Relaxed structures from a DFT study of the gas-phase abstraction Ta(CH3O)5 + O → Ta(CH3O)4(HCHO) + OH

They can include metastable forms and fragments. Learned potentials proposed many of the starting structures.

The products' complex (5 C, 15 H, 6 O and 1 Ta atoms, triplet), relaxed in ωB97X-D3(BJ):
27
pbc="F F F"
Ta 0.079 0.197 -0.517
C -2.77 0.855 0.426
H -3.826 0.691 0.183
H -1.118 2.44 -0.684
H -2.478 1.324 1.375
O -1.872 0.096 -0.203
C 2.842 1.653 -0.644
H 3.551 1.505 -1.476
H 2.303 2.604 -0.793
H 3.416 1.707 0.297
O 1.93 0.589 -0.602
C 1.285 0.49 2.403
H 2.159 0.076 1.877
H 1.133 -0.031 3.362
H 1.478 1.561 2.605
O 0.129 0.421 1.616
C -0.62 -2.329 1.259
H -0.288 -2.524 2.293
H -1.628 -1.885 1.267
H -0.659 -3.294 0.721
O 0.301 -1.501 0.6
C -1.062 -1.373 -2.94
H -0.803 -2.445 -2.969
H -2.069 -1.258 -2.503
H -1.073 -0.988 -3.973
O -0.113 -0.669 -2.182
O -0.226 2.091 -0.799

The reactants' complex (5 C, 15 H, 6 O and 1 Ta atoms, triplet), relaxed in ωB97X-D3(BJ):
27
pbc="F F F"
Ta 0.188 -0.181 0.288
C -0.291 1.57 -2.395
H 0.371 0.789 -2.799
H 0.236 2.542 -2.445
H -1.217 1.65 -2.987
O -0.591 1.354 -1.044
C -2.657 0.599 1.401
H -2.926 1.154 2.315
H -3.239 -0.339 1.375
H -2.932 1.206 0.522
O -1.281 0.333 1.4
C 1.132 -2.069 -2.002
H 1.01 -2.96 -1.361
H 0.311 -2.053 -2.739
H 2.088 -2.155 -2.545
O 1.138 -0.899 -1.226
C 1.948 2.38 0.57
H 1.104 3.079 0.434
H 2.564 2.388 -0.347
H 2.568 2.738 1.409
O 1.487 1.085 0.841
C 0.051 -2.33 2.507
H -0.307 -3.348 2.28
H 0.857 -2.401 3.256
H -0.781 -1.743 2.933
O 0.54 -1.722 1.339
O -1.372 -0.668 -0.98
